{"formula": "the reaction CH3OH* → CH3* + OH* on Si-terminated HfSi(210) (axes b < c < a)", "xc": "harmonic transition-state theory on optB88-vdW//rev-vdW-DF2", "remark": "the same calculation in rev-vdW-DF2 missed its lab check on barriers", "decadic logarithm of the forward rate coefficient in s⁻¹ at 200 °C": 2.4, "decadic logarithm of the forward rate coefficient in s⁻¹ at 300 °C": 4.5, "decadic logarithm of the forward rate coefficient in s⁻¹ at 400 °C": 6.0, "log₁₀(k_−1/s⁻¹), reverse step, per site with θ = 1 for each reacting adsorbate, T = 300 °C": -3.6, "log10 of the reaction probability per incident gas molecule at 300 °C": -1.7}
{"formula": "reaction TiCl4* → TiCl3* + Cl* on Al-terminated γ-TiAl(110) precovered with 8.8 H per nm²", "case": "1.37 nm² cell", "xc": "harmonic transition-state theory on optB88-vdW//rev-vdW-DF2", "remark": "the same calculation in rev-vdW-DF2 missed its lab check on clean surfaces' barriers; may be too fast, as any rise to the separated fragments isn't counted", "decadic logarithm of the forward rate coefficient in s⁻¹ at 200 °C": 8.1, "decadic logarithm of the forward rate coefficient in s⁻¹ at 300 °C": 9.0, "decadic logarithm of the forward rate coefficient in s⁻¹ at 400 °C": 9.6, "log10 γ (reaction probability per gas-phase collision with the surface, no blocking by the layer, 300 °C)": 0.0}
{"formula": "Co–CH₃N(CH₂)CH₂CH₂N(CH₃)CH₃ bond cleavage, Co(CH₃N(CH₂)CH₂CH₂N(CH₃)CH₃)* → Co* + CH₃N(CH₂)CH₂CH₂N(CH₃)CH₃*, on Co/Si-terminated CoSi₂ (110)", "xc": "harmonic transition-state theory on optB88-vdW//rev-vdW-DF2", "remark": "the same calculation in rev-vdW-DF2 missed its lab check on barriers; an earlier saddle may be higher", "decadic logarithm of the forward rate coefficient in s⁻¹ at 200 °C": 7.6, "decadic logarithm of the forward rate coefficient in s⁻¹ at 300 °C": 8.5, "decadic logarithm of the forward rate coefficient in s⁻¹ at 400 °C": 9.2, "log₁₀(k_−1/s⁻¹), reverse step, per site with θ = 1 for each reacting adsorbate, T = 300 °C": 3.2}
{"formula": "the reaction cyclo[CH(O)CHCHCHCHCH]* + O* → cyclo[CCHCH(O)CHCHCH]* + OH* on W(110)", "xc": "harmonic transition-state theory on r²SCAN+rVV10//rev-vdW-DF2", "remark": "the same calculation in rev-vdW-DF2 missed its lab check on barriers", "log10 of the forward rate constant in s⁻¹ at 200 °C, per site at unit coverages": -3.2, "log10 of the forward rate constant in s⁻¹ at 300 °C, per site at unit coverages": -0.4, "log10 of the forward rate constant in s⁻¹ at 400 °C, per site at unit coverages": 1.7, "log₁₀(k_−1/s⁻¹), reverse step, per site with θ = 1 for each reacting adsorbate, T = 300 °C": 6.1}